1. clean (111) surface of copper, one impact of a neutral 50 eV Ar atom, angle to normal: 30°, impact parameters: 0.44 Å and 1.77 Å (two top-layer Cu atoms), slab temperature: 0 K: r²SCAN molecular dynamics (remark: one trajectory, not a mean) Ar projectile depth at deepest penetration (from the topmost host atom, positive downward) -1.09 Å, minimum projectile–Cu distance along the trajectory 1.26 Å, highest recoil energy among the slab's copper atoms 32.44 eV
2. bare Mo(110), C atom (bonded to O and Cr; one of 3 alike) of intact adsorbed Cr(CO)6, coverage 0.89 per nm²: r²SCAN on r²SCAN+rVV10 geometries ground-state Bader charge of C 0.96 e, Bader charge on C in the core-hole state, including the charge of the hole 0.32 e, Bader electrons gained by the adsorbate upon core-hole creation (overestimates the charge transfer) 0.93
3. 4H-silicon carbide, aluminum dopant on a silicon site neighboring a phosphorus dopant on a silicon site, 4H polytype, charge 0, on the Si site with 4 C at 1.88 to 1.89 Å, atom: Al with 4 C at 1.96 to 2.01 Å, part of the defect: PBEsol ΔSCF on r²SCAN geometries (remark: such values missed their lab check, which had only other elements) ΔEB(Al 2p) relative to Al_Si (q = -1) 0.49 eV
4. hydroxylated m-HfO2(001) (7.6 μ-OH per nm²), band of the bend of OH bonded to two Hf (mixed with the antisymmetric Hf-O stretch of O bonded to three Hf; the 4th highest in wavenumber of 4 such; one mode per cell) at the reacting site before the step O-H* + (O)2HfCl2* → (O)3HfCl* + HCl (earlier: HfCl4 binds at O-H and loses Cl as HCl, then the grafted group loses Cl as HCl to another O-H; one surface proton had also moved), A_cell = 1.1 nm²: r²SCAN+rVV10 (remark: less sure, as it couples to atoms that were held) participation of the named motion in the band 54 %
5. the reaction HCOOH* → HCOO* + H* on Ir(111) precovered with 2.9 PF3 per nm², 1.03 nm² cell: optB88-vdW//rev-vdW-DF2 (remark: not checked against measurements) reaction energy at infinite separation of the adsorbed species -0.57 eV
6. monoclinic zirconium oxide in P2_1/c, carbon dopant on an oxygen site neighboring a carbon dopant on an oxygen site, defect charge +1, O site with CN = 3, C1 point symmetry: PBEsol at r²SCAN's lattice carbon–carbon bond distance in the defect centre 1.301 Å
7. wurtzite aluminum nitride in P6_3mc, gallium dopant on an aluminum site neighboring a nitrogen-site vacancy, charge -2, spin 1/2, about Cs symmetry, nucleus: N with 4 Al at 1.88 to 2.01 Å, 2.01 Å from the atom with the most spin, mean of 2 alike: PBEsol on HSE06 geometries isotropic hyperfine parameter A_iso of ¹⁴N 17.3 MHz, dipolar hyperfine coupling T of ¹⁴N (A∥ = A_iso + 2T) 1.30 MHz, ¹⁴N quadrupole coupling constant e²qQ/h 0.50 MHz, ∫(ρ↑ − ρ↓) dV over the atom's Voronoi cell 0.034 electrons
8. beta-gallia in C2/m, titanium dopant on a gallium site neighboring a gallium-site vacancy, lowest formation energy configuration for each q: r2SCAN meta-GGA (remark: the supercell may bias an open shell's anisotropy; not checked against measurements) formation energy sensitivity to equibiaxial tensile strain in the (001) plane for the defect with charge 0, ∂E_form/∂ε 149 meV/%, strain coefficient of the formation energy for uniaxial stress along [100], tension positive, charge state q = 0 9 meV/%
9. underdense amorphous InGaZnO4 of density 4.75 g/cm³, O atom (neighbours Ga at 2.01 Å (which has 4 O), Zn at 2.05 Å (4 O), Zn at 2.06 Å (4 O), In at 2.23 Å (6 O); 2.28 Å from the defect) at an O vacancy (charge +2; the missing O was bonded to 2 Ga and 2 Zn; nearest metals Ga at 1.7 Å, Zn at 2.1 Å, Ga at 2.5 Å, Zn at 2.7 Å and Ga at 3.1 Å), broadening width 1 eV, energies corrected to reproduce the experimental peak in ZnO: r²SCAN with half a core hole (remark: not checked against measurements; a learned potential made the glass; includes a lasting rearrangement of the glass) O K-edge absorption cross section at the 1st of 2 peaks 1.08 Mb, maximum cross-section σ_max of O K-edge absorption peak 2 of 2 1.18 Mb
10. Be-Zr co-doped wurtzite AlN with 8.33% Be and 8.33% Zr on the cation sites, zero pressure, single Al40Be4Zr4N48 SQS realization, lowest switching path found with all atoms free to move independently, 48 f.u.: r²SCAN+rVV10 average volume per cation in the transition-state structure 21.41 Å^3, c/a ratio at the transition state 1.579, computed bandgap (at the transition state) 2.75 eV
11. α-cristobalite SiO2(101) with 4.9 single silanols per nm², etch step (*O)3SiF + HF(g) + H2O(g) → (*O)2SiF2 + *OH + H2O(g) (HF breaking the Si-O back bond, with H2O as the proton's relay; biaxially strained by -2%), 1.57 nm² cell: r²SCAN+rVV10 (remark: this method missed its lab check on barriers; a better way to the gas may need less) overall energy barrier (largest increase from any state to a subsequent one, including desorption) 1.56 eV
12. wurtzite-phase ZnO(10-10) carrying 3.0 terminal OH/nm², 3.0 bridging OH/nm² and 3.0 H2O/nm², reaction O-H* + SiH3(NiPr2) → O-SiH3* + HNiPr2 (first ligand exchange), lateral cell area of 1.34 nm²: r²SCAN+rVV10 (remark: not checked against measurements) adsorption energy before reaction (negative if bound) -0.71 eV, ΔE_rxn from the separated reactants to the separated products -0.23 eV, E_rxn at the most stable site found (separated products vs. separated reactants) -0.76 eV, energy of the adsorbed products relative to the separated reactants, before desorption -0.99 eV, energy of desorption of the gaseous product 0.75 eV
13. amorphous ternary oxide containing indium and gallium in a mole ratio of 2 to 1, O atom (bonded to 4 In at 2.08 to 2.37 Å), no defects, quench #4: HSE06 on r²SCAN geometries (remark: such values missed their lab check; a learned potential made the glass) C_Q(¹⁷O) 2.30 MHz
14. wurtzite gallium(III) nitride in P6_3mc, iron dopant on a gallium site neighboring a nitrogen-site vacancy, total magnetic moment 4 μB for q = 0 and 3 μB for q = -1: HISS (remark: such values missed their lab check) E_abs for electron photoemission to the conduction band from q = -1 (vertical) 1.78 eV, photon energy of vertical emission on hole capture at charge -1, if radiative 2.28 eV
15. amorphous oxide with a metal composition of In:Ga:Zn = 1:2:1, Ga atom (neighbours O at 1.89, 1.90, 1.92, 1.93 and 1.94 Å; nearest metal Ga at 3.03 Å; 2.58 Å from the defect) at interstitial H (charge +1; as a hydroxyl; nearest metals Ga at 2.3 Å, Ga at 2.6 Å, In at 2.7 Å, Ga at 2.8 Å and In at 3.0 Å): HSE06 ΔSCF on r²SCAN geometries (remark: not checked against measurements; a learned potential made the glass; without the cell's charged background, about 0.2 eV higher per unit of positive charge) Ga 2p chemical shift in binding energy, referenced to the average of all Ga sites in the defect-free film 0.02 eV
16. carbon-doped oxide (SiCOH) with one CH3 for every three Si (amorphous Si30C10O55H30 model), reaction Si-CH3 + H2S → Si-SH + CH4 of one molecule with one Si-CH3 bond, attack at the Si of one SiO3C1 unit, 1.84 Å bond picked for low saddle-point energy, leaving C attached to 3 H and 1 Si at 111°, 111° and 111° to this bond: PBE0-D3(BJ) on r²SCAN+rVV10 geometries (remark: the same calculation in r2SCAN+rVV10 missed its lab check on reaction energies; the glass is a bond-switching model) overall reaction energy from the separated molecule and glass to the reacted glass and gaseous by-product (negative if exothermic) -0.65 eV